DFT results

compound, space group, method, result
Sr2SnRuO6, #225, DFT-r2SCAN, maximum local spin magnetic moment μ_spin within a sphere 1.08 μB
K6CoS4, #186, r²SCAN+rVV10, maximum local spin magnetic moment μ_spin within a sphere 2.40 μB; mean spin splitting ⟨ΔEs⟩ of the filled bands (topmost 1 eV) 0.001 eV; average spin splitting in the lowest 1 eV of unoccupied states 0.001 eV; energy of the lowest competing magnetic order relative to the lowest altermagnetic order 0.1 meV per magnetic atom